First-principles data

[r2SCAN+rVV10] SrIF [P4/nmm]: volume = 26.4 Å³/atom
[r2SCAN meta-GGA] CoGaMn [P3m1] (remark: the magnetic order is undecided): net moment = 0.35 μB/atom
[r2SCAN meta-GGA] NbO4Ru [C2/m], neutral oxygen vacancy (VO), at the O-rich extreme: defect formation energy = 4.04 eV
[r2SCAN meta-GGA] Cu2GaO2(BO3) [P21/c]: energy of formation = -1.57 eV/atom
[HSE06 hybrid DFT] N2Sc2Zr [Immm]: calculated band gap = 0.00 eV
[r2SCAN meta-GGA] Ga2MgTe4(101) surface [I-4]: surface energy = 0.43 J/m2
[r2SCAN meta-GGA] InNZr2(0001) surface [P6_3/mmc] (remark: on the Zr side of (0001), with the saddle 0.73 eV below the gas): barrier to splitting gaseous H2O in r2SCAN = 0.00 eV
[r2SCAN meta-GGA] NbSiSm [P4/nmm]: energy of formation = -0.68 eV/atom
[r2SCAN+rVV10] mercury hydroxyfluoride [P2_12_12_1]: bulk modulus = 48 GPa
[r2SCAN meta-GGA] Ga3Y5(0001) surface [P6_3/mcm]: surface energy = 1.08 J/m2
[r2SCAN meta-GGA] CuGe3Sr [I4mm]: bulk modulus = 72 GPa
[DFT (PBEsol)] GeLaSc [I4/mmm]: energy of formation = -0.74 eV/atom